DFT results

crystal, symmetry, system, functional, remark, defect formation energy [eV]
Rh6BSn4, "P63/mmc, hexagonal", "neutral vacancy on the Sn sublattice (V_{Sn}) (site 1 of 3), 44-atom supercell, elemental reference states", r²SCAN-L, doubtful: it includes the strain energy of another functional's geometry, 3.10
V3GaN, "Cmcm, orthorhombic", "neutral Ga-on-vanadium antisite defect (Ga_{V}) (site 2 of 2), 30-atom supercell, elemental reference states", PBEsol, -, 2.06
ordered AlAs0.5Sb0.5, "Pmc21, orthorhombic", "neutral vacancy on the As sublattice (V_{As}), 64-atom supercell, elemental reference states", rMS-RPBEl, doubtful: it includes the strain energy of another functional's geometry, 3.66
La2Ir2Pt2P3, "I-4m2, tetragonal", "neutral vacancy on the P sublattice (V_{P}) (4-fold site), 36-atom supercell, elemental reference states", HSE06, doubtful: it includes the strain energy of another functional's geometry, 3.98